Computed values

PBEsol (partly with r²SCAN force constants) + T-matrix and Boltzmann transport predicts that a niobium-for-silicon substitution (NbSi) in 3C-SiC [No. 216] (charge +1, no free-carrier scattering, 1e20 defects/cm³, 300 K, relaxation-time approximation) (remark: the same calculation in r2SCAN missed its lab check on dopants that give free carriers; the defect's scattering is probably a little low; may not be converged in the phonon mesh; from a small supercell, whose images affect the defect strongly) has a frequency below which phonons contribute 50% of κL of 2.5 THz and a phonon mean free path Λ corresponding to a normalized cumulative thermal conductivity of 50% of 1000 nm.